{"compound": "H elimination from adsorbed Ir(hfac)(CO)2, Ir(hfac)(CO)2* → Ir(CF3C(O)CC(CF3)O)(CO)2* + H*, on Ir(111) at a C2H5 precoverage of 4.3 nm⁻²", "system": "1.61 nm² cell, hfac: hexafluoroacetylacetonate", "method": "RPBE//rev-vdW-DF2", "remark": "the barrier may be too high, as the path starts above the reactants' lowest state; any barrier to entering the layer is left out", "transition-state level on the energy profile, with the gas-phase reactant as zero [eV]": 3.65}